First-principles data

formula	theory	remark	upper bound on log10(k∞/s⁻¹) at 200 °C	upper bound on log10(k∞/s⁻¹) at 300 °C	upper bound on log10(k∞/s⁻¹) at 400 °C
the gas-phase reaction MnCp(CO)2(PF3) → MnCp(CO)(PF3) + CO	a collision-limit estimate on ωB97M-V//PBE0-D3(BJ)	not checked against measurements; unsure, as CCSD(T) disagrees; a ground state's spin is unsure	-1.4	2.2	4.7
gas-phase reaction LaCp2(nPr) → LaCp2 + nPr	a collision-limit estimate on PBE0-D3(BJ)	not checked against measurements	-8.4	-3.6	-0.2
gas-phase reaction ScCl2(NMe2) → ScCl2 + NMe2	a collision-limit estimate on ωB97M(2)//PBE0-D3(BJ)	not checked against measurements	-22.5	-15.2	-10.1
the gas-phase reaction Fe(CO)4(PH3) → Fe(CO)3(PH3) + CO	a collision-limit estimate on ωB97M-V//PBE0-D3(BJ)	not checked against measurements; unsure, as CCSD(T) disagrees; a ground state's spin is unsure	6.1	8.5	10.1